Ca3YRu4Ge2Si2 (space group P4mm) by r2SCAN → net spin moment 0.00 μB per atom
Ni3CuZn4 (space group #123) by r2SCAN → shear modulus μ 54 GPa, Young modulus 146 GPa
Al2Te5 (space group C2/c) by r2SCAN+rVV10 → enthalpy of formation -0.37 eV per atom
La6Ce3N10 (space group #12) by r2SCAN → net spin moment 0.00 μB per atom
Hf (space group #220) by r2SCAN → enthalpy of formation 0.11 eV per atom
Zr6Co5Bi6 (space group #115) by r2SCAN → net spin moment 0.00 μB per atom
Co2Sn3Te3 (space group P21/c) by r2SCAN+rVV10 → mean atomic volume 23.6 Å³ per atom
LaRu2SiN (space group #63) by r2SCAN → calculated density 8.13 g/cm^3, energy relative to the most stable decomposition products 144 meV atom⁻¹, cohesive energy (E_coh) 6.03 eV per atom, DOS at the Fermi level 0.42 per eV per atom
(001)-oriented Th3Pd2Ge4 surface (space group #12) by r2SCAN → E_surf 1.22 J/m²
Ni4Pt7 (space group #2) by r2SCAN → site magnetic moment (max.) 1.07 μB, magnetisation μ_0M 0.48 T, absolute value of the spin polarization at E_F 53 %, energy gain of the FM state over the most stable alternative spin configuration 43 meV per magnetic atom
AgCd2AlSe4 (space group I-42m) by HSE06 → calculated direct gap E_g^dir 1.86 eV
Ti5O2 (space group C2/c) by r2SCAN → particle elongation (Gibbs–Wulff construction) 1.07, flatness of the minimum-surface-energy crystal shape 1.04, area fraction of the dominant facet family in the Wulff shape 27 %, weighted surface energy γ̄ (Wulff shape) 2.06 J/m², nanoparticle formation energy (size 5 nm) -1.497 eV per atom, Wulff crystal sphericity 0.93
BaTa2MoO6 (space group P-62m) by G0W0 from r2SCAN (with r2SCAN's spin-orbit coupling added) → minimum vertical band gap from one-shot GW with spin-orbit coupling 2.65 eV, smallest vertical gap minus band gap by single-shot GW including spin-orbit effects 0.27 eV
zinc-blende CdSe (space group F-43m), (110) surface by r2SCAN+rVV10 → E_surf 0.48 J/m²
CdZn2Se3 (space group #9) by DD-RSH-CAM with spin-orbit coupling → calculated energy band gap 2.51 eV
HgZrO3 (space group #167), neutral O vacancy defect, O-rich conditions by r2SCAN → E_form 2.87 eV
ZrTl2 (space group #123) by r2SCAN → enthalpy of formation 0.00 eV per atom
OsPd8Au3Sn12 (space group P2/m) by r2SCAN → enthalpy of formation -0.33 eV per atom
La7Ni8InO16(O2)8 (space group #1) by r2SCAN+U (remark: the magnetic order is undecided) → site magnetic moment (max.) 1.02 μB, magnetisation μ_0M 0.08 T, energy gain of the FM state over the most stable alternative spin configuration -1 meV per magnetic atom
KLi2SbTe4 (space group I-42m) by r2SCAN+rVV10 → bulk modulus B_0 20 GPa
Nb2Ni5Cu (space group Pm), (20-1) surface, no spin by r2SCAN → E_surf 2.44 J/m²
Rb2Zn2ThSeS4 (space group #63), start: r²SCAN by G0W0 from r2SCAN → minimum direct G0W0 band gap (r2SCAN starting point) 2.93 eV, difference between the direct and fundamental band gaps (G0W0 from r2SCAN) 0.04 eV
Fe2VSi (space group #40) by r2SCAN → site magnetic moment (max.) 2.47 μB, magnetisation μ_0M 0.91 T, absolute value of the spin polarization at E_F 11 %, energy gain of the FM state over the most stable alternative spin configuration 14 meV per magnetic atom
Pd2IrSbTe2 (space group Pnma) by PBEsol → shear modulus μ 32 GPa, Young modulus 88 GPa
TiCuZn7Al7P8S8 (space group #160) by r2SCANh → net spin moment 0.00 μB per atom
Ca2Pd5O12 (space group #2) by r2SCAN → mean atomic volume 13.1 Å³ per atom
TlBO3 (space group #62) by r2SCAN+rVV10 → shear modulus μ 40 GPa, Young modulus 109 GPa
double perovskite Sr2AlNbO6 by HSE06 → calculated direct gap E_g^dir 4.52 eV
PbMg7S8 (space group F-43m) by HSE06 → mean atomic volume 24.2 Å³ per atom
Ti2TaAu2B4 (space group P-3m1) by r2SCAN → enthalpy of formation -0.74 eV per atom
Ba5SrMg2Si4O16 (space group #156) by NEVPT2 → Ni²⁺ ³A_2 → ³T_2 transition energy 0.92 eV, Ni²⁺ ³T_1(F) absorption band energy 1.56 eV, Ni²⁺ ³A_2 → ³T_1(P) transition energy 3.20 eV
ZnV7O16 (space group #6) by r2SCAN → calculated density 4.13 g/cm^3, energy relative to the most stable decomposition products 34 meV atom⁻¹, cohesive energy (E_coh) 5.81 eV per atom, DOS at the Fermi level 0.13 per eV per atom